Calculated properties

tetragonal P4mm BaTiO3(001) ferroelectric capacitor with Pd(001) electrodes under short-circuit boundary conditions, 17 cation planes thick, ending in BaO, fcc Pd strained to fit the film, abrupt single-domain model by HSE06 band edges on the r2SCAN+rVV10 line-up (remark: this method missed its lab check) => E_C − E_F at the interface that the polarisation points away from 1.63 eV, Φ_n (P pointing toward the interface) 1.33 eV, p-type SBH (polarization away from the interface) 1.69 eV, φ_Bp at the interface where P points from the film into the electrode 2.00 eV
ordered In0.125Al0.875N (Cm), As dopant on an In site (As_{In}), ordered alloy by G₀W₀@r2SCAN + r2SCAN relaxation energies (remark: the host's gap may be too narrow; not converged with the cell's size; not checked against measurements) => (2+/0) thermodynamic transition level above the valence band edge 3.45 eV
clean (110) surface of RuAl, I atom (bonded to H, and to 2 Ru of the surface) of intact adsorbed HI, areal coverage of 1.00 per square nanometer by r2SCAN ΔSCF on r2SCAN+rVV10 geometries (remark: its lab check passed, but had no case like this; at best metastable, as a reacted form is lower) => iodine 3d5/2 electron binding energy below the Fermi level after calibration against a single experimental peak 621.03 eV
aqueous cleavage of the Si-P bond of SiH2(OH)-PH2 (a cluster model of phosphorus-doped silicon) by HF2⁻, microsolvated by 3 extra waters, 1 mol/L etchant, associative route by r2SCAN-D4/SMD//B3LYP-D4 (remark: this method missed its lab check; rough, as its top isn't a saddle) => Gibbs free energy of activation ΔG‡ at 25 °C for the greatest climb from the reactants or any previously reached minimum 43.3 kJ/mol, log10 of the Eyring rate constant per bond (s⁻¹) at 25 °C and 1 M etchant 5.2